| Crystal | Space group | Case | Functional | Result | observed |
|---|---|---|---|---|---|
| Zr3CoZn | P4/mmm | - | r2SCAN | density 7.06 g/cm³; energy above competing phases 23 meV/atom; cohesive energy 4.89 eV/atom; states at Fermi level 0.71 per eV per atom | - |
| L12 TiZn3 | Pm-3m | - | r2SCAN | density 6.95 g/cm³; cohesive energy 2.50 eV/atom; states at Fermi level 0.623 per eV per atom | - |
| Sr3Cu2Se4 | C2/m | treated as non-magnetic | r2SCAN | density 5.15 g/cm³; cohesive energy 4.17 eV/atom | - |
| Th2TcCo3 | R-3m | treated as non-magnetic | r2SCAN | density 12.37 g/cm³; cohesive energy 5.35 eV/atom; states at Fermi level 1.553 per eV per atom | - |
| Ga2SiS5 | P1 | - | r2SCAN+rVV10 | density 3.21 g/cm³; energy above competing phases 13 meV/atom; cohesive energy 4.06 eV/atom | - |
| PaNi2Al3 | P6/mmm | - | r2SCAN | density 7.67 g/cm³; energy above competing phases -43 meV/atom; cohesive energy 5.01 eV/atom; states at Fermi level 0.48 per eV per atom | - |
| B4C | Cm | - | r2SCAN | density 2.54 g/cm³; energy above competing phases -42 meV/atom; cohesive energy 6.60 eV/atom | B12C3 (boron carbide type, R-3m): density = 2.52 g/cm³; B4C (R-3m): cohesive energy = 3020 kJ/mol |
| SrZn2AsP | Pnma | - | r2SCAN | density 5.12 g/cm³; energy above competing phases 39 meV/atom; cohesive energy 2.99 eV/atom | - |
| MnFeRuO6 | P312 | - | r2SCAN+U | density 5.65 g/cm³; energy above competing phases 18 meV/atom | - |
| Sc3MgCo2 | P4/mmm | - | r2SCAN | density 4.17 g/cm³; energy above competing phases -5 meV/atom; cohesive energy 4.13 eV/atom; states at Fermi level 0.34 per eV per atom | - |
| ordered Ge0.75Si0.25 | Pmma | - | r2SCAN | density 4.63 g/cm³; energy above competing phases 7 meV/atom; cohesive energy 4.07 eV/atom | - |
| Ag2BiIO6 | R-3 | - | r2SCAN+rVV10 | density 8.02 g/cm³; energy above competing phases 28 meV/atom; cohesive energy 3.32 eV/atom | - |
| Fe2AlSn | Fm-3m | - | r2SCAN | density 7.58 g/cm³; energy above competing phases 338 meV/atom; cohesive energy 3.88 eV/atom; states at Fermi level 1.14 per eV per atom | - |
| Fe2ZnGa3Ge2 | P21/c | - | r2SCAN | density 7.17 g/cm³; energy above competing phases 74 meV/atom; cohesive energy 3.38 eV/atom; states at Fermi level 0.09 per eV per atom | - |
| LiAl(SeO4)2 | C2/m | - | r2SCAN | density 3.83 g/cm³; energy above competing phases 10 meV/atom; cohesive energy 4.20 eV/atom | - |
| Fe9V3O16 | P1 | - | r2SCAN+U | density 4.98 g/cm³ | - |
| NbRuS4 | C2/m | - | r2SCAN+rVV10 | density 4.72 g/cm³; energy above competing phases 75 meV/atom; cohesive energy 5.20 eV/atom | - |
| cubic spinel Zn2SiO4 | - | - | r2SCAN | density 5.48 g/cm³; energy above competing phases 100 meV/atom; cohesive energy 4.87 eV/atom | Zn2SiO4 (willemite, R-3): density = 4 g/cm³ |
| ScVGe | I4/mmm | - | r2SCAN | density 5.26 g/cm³; energy above competing phases -20 meV/atom; cohesive energy 4.90 eV/atom; states at Fermi level 0.46 per eV per atom | - |
| HfCuAg2 | P21/m | - | r2SCAN | density 11.15 g/cm³; energy above competing phases 34 meV/atom; cohesive energy 4.06 eV/atom; states at Fermi level 0.32 per eV per atom | - |
| CaCSbF | Pm | - | r2SCAN | density 4.26 g/cm³; energy above competing phases 77 meV/atom; cohesive energy 5.07 eV/atom; states at Fermi level 0.12 per eV per atom | - |
| Mg3MnVO5 | Cm | - | r2SCAN+U | density 4.39 g/cm³; energy above competing phases 38 meV/atom | - |
| alpha-Si3N4 | P31c | - | r2SCAN | density 3.19 g/cm³; cohesive energy 6.02 eV/atom | density = 3.2 g/cm³ (α, ceramic, hot pressed), cohesive energy = 3993.2 kJ/mol (α) |
| Fe3Co2Si2 | P-4m2 | - | r2SCAN | density 6.95 g/cm³; energy above competing phases 138 meV/atom; cohesive energy 4.90 eV/atom; states at Fermi level 0.36 per eV per atom | - |